Simulation summary

## CoAuO2 (R-3m), at 600 K
r2SCAN+U results
phonon frequency below which 50% of the heat is carried: 158 cm-1
phonon frequency below which 90% of the heat is carried: 317 cm-1

## triclinic titanium azide trichloride (No. 2)
HSE06 results
electronic contribution to the dielectric constant: 3.49
refraction index: 1.87
birefringence: 0.215
normal-incidence reflectivity from ε∞: 0.092
electronic polarizability αe: 14.9 Å³ per formula unit

## Sm4N2S3 (C2/m)
r2SCAN results
wavenumber ν̃ of the most intense IR line: 561 cm-1
integrated IR intensity (strongest peak): 3042 km/mol
summed IR intensity ΣI_IR: 8939 km/mol
highest polar longitudinal optical phonon frequency: 672 cm-1

## CsCl-type ruthenium monosilicide, hole carriers
HSE06+SOC results
Seebeck coefficient (1e+18 cm⁻³ doping, 600 K): -14 uV/K
Seebeck coefficient (1e+19 cm⁻³ doping, 600 K): -14 uV/K
Seebeck coefficient (1e+20 cm⁻³ doping, 600 K): -14 uV/K
Seebeck coefficient (1e+21 cm⁻³ doping, 600 K): -11 uV/K